Computed values

Compound & Space group & Functional & Result \\
\hline
Nb₄FeGa & P4/mcc & r2SCAN & mean Bader basin volume (Nb) 16.9 Å³; mean Bader basin volume (Fe) 15.0 Å³; mean Bader basin volume (Ga) 17.2 Å³ \\
LuRuGe & Pnma & r2SCAN & elastic constant (C11) 217 GPa; elastic constant (C12) 88.0 GPa; elastic constant (C13) 91.2 GPa; elastic constant (C22) 211 GPa; elastic constant (C23) 147 GPa; elastic constant (C33) 209 GPa \\
C6H6I2N2O & P-1 & r2SCAN+rVV10 shifted to the HSE06 gap & refractive index at long wavelengths 2.07; electronic permittivity 4.28; refractive index at 589 nm 2.21; birefringence at long wavelengths 0.882; birefringence at 589 nm 1.118; onset of direct absorption at 1 per μm 3.11 eV \\
Ca₄MgNi₃Si₈O₂₄ & C2 & r2SCAN+U & bulk over shear modulus 1.73; longitudinal sound speed 7.68 km/s; transverse sound speed 4.38 km/s; mean sound speed 4.87 km/s; Debye temperature 653 K; minimum lattice thermal conductivity 1.9 W/(m K) \\